Computed values

crystal; space group; method; lowest ω_opt(Γ) (< 0 if imaginary) [1/cm]; ab-plane electron-phonon resistivity at room temperature [uOhm cm]; phonon-limited resistivity along the c axis at room temperature [uOhm cm]; electron-phonon coupling parameter; mean free path le of conduction electrons at room temperature [nm]
Hf3NbAl2C2; P3m1; PBEsol; 59.46; 19.52; 44.64; 0.293; 9.896